Simulation summary

Q: What does TASK give for SnCdS$_{2}$ (Pmmm)?
A: The density of states within about 0.2 eV of the Fermi level is 0.108 states/eV per atom.

Q: What does vdW-DF-cx give for InAlBP$_{3}$ (Pmn2$_{1}$)?
A: The calculated smallest direct gap is 0.512 eV.

Task: estimate the rVV10 result for C3BrN (P21/m) (remark: doubtful: it relaxed to a cell whose proportions differ from the given one's by over 8%).
Answer: lowest optical phonon at the zone centre (negative if imaginary) 39.85 cm⁻¹

Q: What does GGA-PBEsol give for Ti$_{4}$In$_{3}$ (P6/mmm)?
A: The lowest optical phonon at the zone centre (negative if imaginary) is 58.35 cm⁻¹, the resistivity from phonons at 300 K (in the basal plane) is 41.86 μΩ cm, the resistivity from phonons at 300 K (along c) is 14.99 μΩ cm, the electron-phonon coupling constant λ is 0.281 and the electrons' mean free path at 300 K is 8.177 nm.

Task: estimate the LDA result for Mg$_{2}$PbSe$_{4}$ (I$\bar{4}$2m).
Answer: formation energy -0.7 eV/atom

Q: What does HISS give for Ba$_{2}$Ca$_{2}$O$_{2}$SeTe (P3m1)?
A: The calculated smallest direct gap is 3.269 eV.

Task: estimate the LDA result for Pb$_{3}$SnO$_{6}$ (R$\bar{3}$) (-1% strain applied along the [11$\bar{2}$0] axis).
Answer: calculated band gap 0.9 eV

Task: estimate the SevenNet-l3i5 (machine-learned potential) result for Cu$_{6}$TeSe$_{6}$ (R$\bar{3}$m).
Answer: volume 22 Å³/atom

Task: estimate the GGA-PBEsol result for Mg2CuAu4 (I4/mmm).
Answer: lowest optical phonon at the zone centre (negative if imaginary) 25.35 cm⁻¹, resistivity from phonons at 300 K (in the basal plane) 6.186 μΩ cm, resistivity from phonons at 300 K (along c) 7.899 μΩ cm, electron-phonon coupling constant λ 0.245 and electrons' mean free path at 300 K 22.71 nm

Q: What does optPBE-vdW give for zincblende aluminium phosphide (+1.5% (111) biaxial strain)?
A: The calculated smallest direct gap is 2.812 eV.
As measured, unstrained AlP (F-43m) has a smallest direct gap of 3.6 eV (298 K).

Q: What does optB88-vdW give for AlGa2AsO7 (Cm)?
A: The hole mass (harmonic mean over directions) is 4.015 m_e.

Q: What does DD-RSH-CAM give for MoSnO4 (P213) (+1.5% biaxial strain in the (001) plane)?
A: The calculated smallest direct gap is 4.898 eV.

Q: What does HSE06+BSE give for InAl$_{2}$BN$_{4}$ (P$\bar{4}$2m)?
A: The refractive index at 589 nm with excitons is 2.434.

Task: estimate the r2SCAN-L result for NbCuZn2 (P4/mmm).
Answer: volume 14 Å³/atom

Q: What does mBEEF give for ScZrAl (P4/nmm)?
A: The density of states within about 0.2 eV of the Fermi level is 0.748 states/eV per atom.

Q: What does LDA give for gallium(III) nitride?
A: The calculated band gap is 1.9 eV.
Measurements on it find a band gap of 3.44 eV (hexagonal, 298 K).

Q: What does r²SCAN give for PtSi (C2/m)?
A: The density of states within about 0.2 eV of the Fermi level is 0.277 states/eV per atom, the mean Fermi velocity is 11.12 10⁵ m/s, the shear modulus (Hill average) is 34.19 GPa, the Young's modulus (Hill average) is 96.21 GPa, the Poisson's ratio (Hill average) is 0.407 and the longitudinal speed of sound in a polycrystal is 4.364 km/s.

Task: estimate the r²SCAN result for ordered Cs$_{0.5}$Rb$_{0.25}$K$_{0.25}$Cl (P2/m).
Answer: mean distance from Cl to its 6 nearest neighbours 3.368 Å

Task: estimate the GGA-PBEsol result for Fe6CoNi2Si3 (Imm2).
Answer: calculated band gap 0.0 eV

Task: estimate the PET-OMat-S (machine-learned potential) result for ordered CdS$_{0.4}$Se$_{0.6}$ (R3m) (remark: without LO-TO splitting).
Answer: highest zone-center phonon 272 cm-1

Q: What does rev-vdW-DF2 give for Li$_{2}$YBiTe$_{4}$ (P2/m)?
A: The lowest optical phonon at the zone centre (negative if imaginary) is 27.25 cm⁻¹.

Q: What does GGA-PBEsol give for K$_{2}$TeSOF$_{4}$ (Cm)?
A: The volume is 20 Å³/atom.

Q: What does r²SCAN give for Hf3Ru2Cu (P4/mmm)?
A: The density of states within about 0.2 eV of the Fermi level is 0.488 states/eV per atom.

Task: estimate the r²SCAN result for AgCuIn2Te4 (I-4) (at 1 GPa).
Answer: lowest optical phonon at the zone centre (negative if imaginary) 37.83 cm⁻¹